Computed values

Calculations on Lu2AlSn3O6 (space group C2/m) with r2SCAN yield a lowest optical phonon at the zone centre (negative if imaginary) of 48.31 cm⁻¹. Calculations on yttrium zirconium nitride (Y₃ZrN₄) (space group Cmmm, No. 65) with r2SCAN yield an electron-phonon coupling constant λ of 0.341 and an electrons' mean free path at 300 K of 12.22 nm. Calculations on B2 InLa with PBEsol yield a density of 7.131 g/cm³, a mean distance to the nearest neighbour of 3.373 Å, a lattice constant a of 3.895 Å and a mean distance from the In site to its 8 nearest neighbours of 3.373 Å. In the lab, InLa (Pm-3m) shows a = 3.985 Å (CsCl type, 298 K). With PBEsol, we obtain for Hf4AgGaN2 (space group P-6m2) a bulk modulus of 166 GPa.